Calculated properties

With DFT (PBEsol), we obtain for HfWB4 (Immm) (wavelength: 633, thickness: 10) a plasma energy (minimum over polarisation directions) of 5.74 eV, an intermediate-to-maximum principal plasma frequency ratio of 0.99, a reflectance R at λ = 633 nm of 71 %, a −Re(ε)/Im(ε) at a wavelength of 633 nm of 0.64, a CIE 1976 lightness (L*) of 87 and an a* value of -1.
Calculations on LiCu3S8 (C2/m, #12) with DFT (r2SCAN) yield a plasma energy (minimum over polarisation directions) of 3.78 eV, an integrated solar absorptance A_sol of an optically flat surface of 46 %, a −Re(ε)/Im(ε) at a wavelength of 633 nm of 1.11, a reflectance R at λ = 633 nm of 49 %, a daylight transmittance at a film thickness of 10 nm of 88 % and a reflectance difference between polarizations at 633 nm of 42 points.